1. gas-phase dissociative electron attachment e⁻ + CuCp(PH3) → CuCp⁻ + PH3: CCSD(T)//ωB97X-D3(BJ) (remark: not checked against measurements; a structure keeps a stray imaginary mode) thermodynamic threshold energy at 0 K 1.12 eV
2. gas-phase dissociative ionization e⁻ + MnEt(CO)5 → MnEt(CO)4⁺ + CO + 2 e⁻: r2SCAN-D4//ωB97X-D3(BJ) (remark: not checked against measurements; the double hybrid and the other functionals disagree) thermodynamic threshold energy at 0 K 9.21 eV
3. the gas-phase dissociative electron attachment e⁻ + BMe2(hfac) → BMe2 + hfac⁻, hfac: hexafluoroacetylacetonato: PBE0-D3(BJ)//ωB97X-D3(BJ) (remark: not checked against measurements) thermodynamic threshold energy at 0 K 1.53 eV
4. the gas-phase ion-pair formation e⁻ + W(CO)4(NMe3) → W(CO)3(NMe3)⁻ + CO⁺ + e⁻: PBE0-D3(BJ)//ωB97X-D3(BJ) (remark: not checked against measurements) thermodynamic threshold energy at 0 K 14.99 eV
5. Mn(SiH3)(CO)3⁺ + CO + 2e⁻ channel in electron ionization of gas-phase Mn(SiH3)(CO)4: r2SCAN-D4//ωB97X-D3(BJ) (remark: not checked against measurements; a ground state's spin is unsure) thermodynamic threshold energy at 0 K 10.23 eV
6. gas-phase dissociative ionization e⁻ + Si(iBu)Cl3 → SiCl3⁺ + iBu + 2 e⁻: CCSD(T)//ωB97X-D3(BJ) (remark: not checked against measurements) thermodynamic threshold energy at 0 K 11.77 eV
7. gas-phase dissociative electron attachment e⁻ + V(NtBu)Cl3 → VCl3 + NtBu⁻: r2SCAN-D4//ωB97X-D3(BJ) (remark: not checked against measurements; the double hybrid and the other functionals disagree) thermodynamic threshold energy at 0 K 3.92 eV
8. the gas-phase dissociative ionization e⁻ + AsMe2(tBu) → AsMe(tBu) + CH3⁺ + 2 e⁻: ωB97M-V//ωB97X-D3(BJ) (remark: not checked against measurements) thermodynamic threshold energy at 0 K 12.49 eV
9. gas-phase dissociative electron attachment e⁻ + LaCl2(OEt) → LaCl2⁻ + OEt: PBE0-D3(BJ)//ωB97X-D3(BJ) (remark: not checked against measurements; a structure keeps a stray imaginary mode) thermodynamic threshold energy at 0 K 3.64 eV
10. gas-phase dissociative electron attachment e⁻ + IrCp(OH2) → IrCp⁻ + H2O: CCSD(T)//ωB97X-D3(BJ) (remark: not checked against measurements; a ground state's spin is unsure) thermodynamic threshold energy at 0 K -0.34 eV
11. gas-phase dissociative electron attachment e⁻ + InMe3(OMe2) → InMe3⁻ + Me2O: CCSD(T)//ωB97X-D3(BJ) (remark: not checked against measurements) thermodynamic threshold energy at 0 K 0.30 eV
12. gas-phase dissociative electron attachment e⁻ + NbCl5(NHMe2) → NbCl5⁻ + HNMe2: ωB97M-V//ωB97X-D3(BJ) (remark: not checked against measurements) thermodynamic threshold energy at 0 K -2.19 eV
13. gas-phase dissociative electron attachment e⁻ + IrCp(vtms) → Ir(vtms) + Cp⁻, vtms: vinyltrimethylsilane: ωB97M-V//ωB97X-D3(BJ) (remark: not checked against measurements) thermodynamic threshold energy at 0 K 2.47 eV